First-principles data

Formula & Space group & System & Method & Remark & Result \\
\hline
Al7AsSb6 & I-4m2 & - & HSE06 & - & calculated smallest valence-to-conduction band gap at the same k-point 1.562 eV; Voigt–Reuss–Hill shear modulus 34.00 GPa; Young's modulus (Voigt–Reuss–Hill average) 85.42 GPa; c$_{11}$ 109.6 GPa; c$_{12}$ 23.45 GPa; c$_{13}$ 42.39 GPa \\
tetragonal BaCaBi & P4/nmm, #129 & - & r2SCAN & - & ΔH$_{f}$ -0.90 eV/atom \\
trigonal CoPdAu$_{2}$In & P3m1, #156 & +2% [0001] uniaxial strain & r2SCAN & - & mean atomic volume 18.3 Å³ per atom \\
rhombohedral TiNb$_{3}$Co$_{7}$Ag & R3m, #160 & - & PET-OMat-S (machine-learned potential) & without LO-TO splitting & ω$_{max}$(Γ) 365 1/cm \\